Computed values

the reaction CH3CH(CH3)CH2CH(CH3)CH3* → CH3CH(CH3)CH2C(CH3)CH3* + H* on Ru(10-15) by optB88-vdW//rev-vdW-DF2 (remark: the same calculation in rev-vdW-DF2 missed its lab check) -> activation barrier from the adsorbed reactant 0.65 eV, energy of the transition state relative to the gas-phase reactant -0.47 eV
interstitial H near the interface of amorphous HfO2 on amorphous In3GaZn2O8, 3.0 Å into the amorphous In3GaZn2O8 from interface 1, bonded to 1 O at charge +1, bonded to 1 Ga + 1 In at charge -1, Fermi level at the VBM of amorphous In3GaZn2O8, against H2 molecules by r2SCAN (remark: one site in one model; not checked against measurements) -> formation energy (charge +1) -1.87 eV, formation energy (charge 0) 2.21 eV, formation energy (charge -1) 2.79 eV
B₂H₆ adsorption on clean Ia-3 In₂O₃(111), not dissociated, surface concentration 0.56E14 cm-2 by HSE06-D3//r2SCAN+rVV10 (remark: not checked against measurements; at best metastable, as a reacted form is lower in r2SCAN+rVV10) -> adsorption energy (negative if bound) -0.60 eV
Li (space group Im-3m) by r2SCAN (remark: not checked against measurements) -> Fermi surface area summed over both spins 31.6 Å⁻², mean Fermi velocity 9.56 ×10⁵ m/s, density of states at the Fermi level 0.433 states/(eV atom)
free-electron attachment to gas-phase Ir(O₂CH) producing the atomic iridium anion and neutral O₂CH by PBE0-D3(BJ)//ωB97X-D3(BJ) (remark: not checked against measurements; a ground state's spin is unsure) -> thermochemical threshold energy at 0 K 1.58 eV
α-cristobalite SiO₂(101) with 4.9 Q³ silanols/nm², surface O atom (bonded to Si, and to Zn of the adsorbate; 0.2 Å below the adsorbate-free surface's top heavy atom) beside the adsorbed product of the step Zn-O-H* + Hf(NMe2)4 → Zn-O-Hf(NMe2)3* + HNMe2 (earlier: ZnMe2 binds at O-H and loses Me as CH4, then H2O replaces the grafted group's Me with OH, releasing CH4), surface concentration Γ = 0.61 nm⁻² by PBEsol ΔSCF on r2SCAN+rVV10 geometries (remark: its lab check passed, but had no case like this; the product may have lower forms) -> core-level O 1s binding energy (from the vacuum level of the adsorbate-free surface, calibrated to one measured line) 536.16 eV, core-level O 1s binding-energy shift (relative to the substrate's own line) -1.78 eV
polar Pca2₁ phase of Hf₀.₅Zr₀.₅O₂ with 6.25 cat.% Ca and compensating vacancies on 3.12% of O sites, biaxially strained (0%) (111) film, one Hf₁₅Zr₁₅Ca₂O₆₂ special quasi-random supercell, monodomain state, direction 1 the long axis and direction 3 the polar axis, with P measured from fluorite by PBEsol (remark: not checked against measurements) -> elastic constant C11 344 GPa, elastic constant C22 358 GPa, elastic constant C33 363 GPa, elastic constant C23 125 GPa, elastic constant C13 116 GPa, elastic constant C12 142 GPa
reaction Nb(cyclo[CCHCHCHCH])(Cp)* → Nb(Cp)* + cyclo[CCHCHCHCH]* on Si-terminated NbSi2(10-12) by r2SCAN+rVV10//rev-vdW-DF2 (remark: this method puts whole depositions too far uphill; the surface itself rearranges) -> reaction energy (each species adsorbed separately) -0.98 eV
surface reaction Al(CH₃)₂ClF* + TiF₃* → Ti(CH₃)F₃* + Al(CH₃)ClF* on the Al-terminated γ-TiAl(110) surface by optB88-vdW//rev-vdW-DF2 (remark: this method puts whole depositions too far uphill) -> reaction energy (each species adsorbed separately) -0.56 eV
zinc blende gallium arsenide (space group F-43m), Va_Ga, total magnetization (μB): 1 for q = -2, 0 for q = -3 by HISS (remark: such barriers missed their lab check, and real ones can be far lower) -> classical capture barrier from the configuration-coordinate curves (electron capture at charge -2) 0.12 eV, Marcus capture barrier (electron capture at charge -2) 0.19 eV, Marcus capture barrier (hole capture at charge -3) 0.33 eV
isolated neutral Se–Mo atom pair, lowest state found, φ defined by V(r) = (Z_1Z_2e²/4πε_0r)φ(r) by scalar-relativistic r2SCAN (remark: not checked against measurements) -> screening function (1.3 Å apart) 0.00289, screening function (1.4 Å apart) 0.00195, screening function (1.5 Å apart) 0.00124, screening function (1.6 Å apart) 0.000734, screening function (1.8 Å apart) 0.000102, screening function (2 Å apart) -0.000214
gas-phase reaction SiHMe(OEt)2 + H2O → SiH(OH)(OEt)2 + CH4 by ωB97M(2)//PBE0-D3(BJ) (remark: not checked against measurements; the barrier from the reactants' complex may be much higher) -> activation enthalpy at 298 K (one step, from separated reactants) 169.6 kJ/mol
amorphous silicon oxyfluoride (SiOF) whose F atomic fraction is 7% (represented by Si₃₆F₈O₆₈), one Cl2 molecule, at rest in the lowest-energy site of one cell, centered 2.72 Å from the nearest atom of the pristine glass, shortest contact Cl–O 2.97 Å by r2SCAN+rVV10 (remark: the glass is a bond-switching model) -> Bader charge of the molecule 0.01 e, bond length in the molecule 1.983 Å, largest displacement of an atom of the glass 0.30 Å, strain energy of the glass 0.04 eV
amorphous Si₃N₄ terminated with 4.3 F atoms and 4.3 NH groups per nm², etch step (*N)SiF3 + H2O(g) → *NH + SiF3(OH)(g) (H2O breaking the last Si-N back bond; once the site has reacted with 2 HF), initial d(Si-F) = 1.57, 1.57, 1.58 Å and d(Si-N) = 1.68 Å at the reacting Si, 1.68 Å bond broken, cell area 1.16 nm² by r2SCAN+rVV10 (remark: its edge-sharing tetrahedra may be unusually reactive; one patch of a glass that a learned potential made; one site of one small amorphous model; the reference surface relaxed to a lower form; the surface is metastable, as it has a lower form) -> highest occupied level of the slab (after the step, with any gaseous product gone, relative to vacuum) -5.73 eV, lowest unoccupied level of the slab (after the step, with any gaseous product gone, relative to vacuum) -1.58 eV, change in the cell's outward dipole (after the step, with any gaseous product gone, from the surface before the step) 0.41 e Å
niobium carbide (space group Fm-3m), tungsten diffusion via vacancies, on the Nb sublattice, in a pair with one Nb vacancy by optB86b-vdW on r2SCAN geometries (remark: not checked against measurements; activation energies built on it missed their lab check) -> migration barrier (in all three dimensions) 4.86 eV, top of the highest hop in which the guest moves (above the lowest guest-vacancy pair) 4.74 eV
amorphous mixed oxide of indium, gallium and zinc in the atomic proportions 3:1:2, O atom (bonded to 3 In and 1 Zn; 3.71 Å from the defect) at an O vacancy (charge +2; the missing O was bonded to 3 In and 1 Zn; nearest metals Zn at 1.9 Å, In at 1.9 Å, In at 2.6 Å, In at 2.9 Å and In at 3.0 Å) by HSE06 on r2SCAN geometries (remark: such values missed their lab check; a learned potential made the glass) -> quadrupole coupling C_Q of ¹⁷O -2.39 MHz
non-polar orthorhombic (Pbcn) HfO2 with Zr on 25% of the cation sites, with the dopants filling adjacent cation planes in turn, normal to the polar phase's b axis, stress-free, Hf24Zr8O64 cell by r2SCAN+rVV10 -> calculated band gap (counting any defect levels) 5.26 eV
first transition state in the aqueous cleavage of the Si-O bond of Si(CH2SiH3)(OH)2-OSiH3 (a cluster model of a low-k film or a silane's monolayer) by HF, 3 further explicit waters, etchant at 1 mol/L, associative path; at this point: Si-F forms and 2 H transfers by ωB97M-V/SMD//B3LYP-D4 -> Si-O Wiberg bond order (bond to the leaving group) 0.58, intrinsic atomic orbital charge on the central Si 1.79 e, intrinsic atomic orbital charge on the leaving O -1.04 e, Si-F Wiberg bond order (forming bond) 0.34
amorphous Ga-Zn oxide (Ga:Zn = 1:5), O atom (neighbours Zn at 1.92 Å (which has 3 O), Zn at 1.94 Å (4 O), Zn at 1.97 Å (4 O), Zn at 2.04 Å (5 O); 2.49 Å from the defect) at interstitial H (charge 0; as H on metal; nearest metals Zn at 1.8 Å, Zn at 1.8 Å, Zn at 2.6 Å, Zn at 2.7 Å and Zn at 3.1 Å) by LAK on r2SCAN geometries (remark: a learned potential made the glass; the structure isn't a minimum in HSE06; this form is never the stable one in HSE06) -> net s spin on the atom (in its PAW sphere) 0.003 electrons, net p spin on the atom (in its PAW sphere) 0.138 electrons
anatase TiO2 with 1 Ca for Ti and 1 O vacancy in 8 formula units, lowest arrangement found, stress-free, space group Cm, the ideal anatase cell's axes a ≤ b by r2SCAN+rVV10 (remark: not checked against measurements; the anatase cell is probably only metastable) -> lattice constant a 3.757 Å, lattice constant b 3.806 Å, lattice constant c 10.103 Å, volume per formula unit 36.12 Å³, largest deviation of a cell angle from 90° 0.4 degrees
Al(CH₃CH(CH₂)CH₃)2(acac)/Al₃Sc(111) (Al/Sc-terminated), acac: acetylacetonate by detailed balance with unit sticking on rev-vdW-DF2 (remark: this method missed its lab check on binding energies) -> log10 of the desorption rate constant in s⁻¹ (200 °C) 3.5, log10 of the desorption rate constant in s⁻¹ (300 °C) 6.5, log10 of the desorption rate constant in s⁻¹ (400 °C) 8.6
amorphous mixed oxide of indium, gallium and zinc in the atomic proportions 1:3:2, O atom (bonded to 2 Ga and 1 Zn; 2.90 Å from the defect) at interstitial H (charge -1; as a hydroxyl; nearest metals Ga at 2.4 Å, Zn at 2.6 Å, In at 3.0 Å, Ga at 3.1 Å and Zn at 3.3 Å) by r2SCAN (remark: not checked against measurements; a learned potential made the glass; metals trap two of the electrons, and in HSE06 such forms are almost never as stable as charge +1; includes a lasting rearrangement of the glass; without the cell's charged background, about 0.2 eV higher per unit of positive charge; with the core hole its sign may differ) -> initial-state O 1s binding-energy shift (relative to its element's mean in the defect-free film) -0.22 eV, initial-state O 1s binding-energy shift (relative to the same atom without the defect) 0.29 eV
the gas-phase reaction HfCl4 + H2O → HfCl3(OH) + HCl by transition-state theory on r2SCAN-D4//PBE0-D3(BJ) (remark: not checked against measurements; the saddle lies below the separated products; the barrier from the reactants' complex may be much higher) -> log10 of the rate per molecule in s⁻¹ under 100 Pa of the co-reactant (200 °C) 2.5, log10 of the rate per molecule in s⁻¹ under 100 Pa of the co-reactant (300 °C) 2.7, log10 of the rate per molecule in s⁻¹ under 100 Pa of the co-reactant (400 °C) 2.8
bare (111)-oriented iridium surface, surface Ir atom (bonded to 9 Ir, and to C of the adsorbate; 0.1 Å above the adsorbate-free surface's top heavy atom) beside the adsorbed product of the step Me* → CH2* + H* (earlier: Me is adsorbed alone), surface concentration Γ = 0.98 nm⁻² by r2SCAN+rVV10 (remark: the product may have lower forms) -> shortest bond length Ir-Ir 2.67 Å, longest bond length Ir-Ir 2.78 Å, bond length Ir-C (to the adsorbate) 2.05 Å